Crystal	Symmetry	System	Functional	Calculated bandgap energy [eV]	experimental value
Ba3Zn2O5	Immm	-	HISS	1.88	-
AlBP2	R3m	at 1.5 GPa	r²SCAN	0.80	-
RbTlS	P3m1	-	DD-r²SCANH	2.67	-
MgGeF6	Fm-3m	-	SCAN	6.66	-
CdAsP	I212121	-	HSE06	1.15	-
Cu2MgGeSe4	I-4	-	B1WC	1.33	-
SrCuSn	P63/mmc	-	HSE06	0.00	-
LaLuO3	Pnma	-1% uniaxial strain along [100]	HSEsol	6.24	unstrained LaLuO3 (perovskite, Pnma): optical gap 5.6 eV
Sc2InGaN4	Amm2	-3.6% uniaxial strain along [100]	r²SCAN	1.71	-
YSc3Pd4	P4/mmm	-	PBEsol	0.00	-
As4S3	R-3m	at 1.5 GPa	LDA	0.00	-
HfTi4MoN6	P4/mmm	-	r²SCAN	0.00	-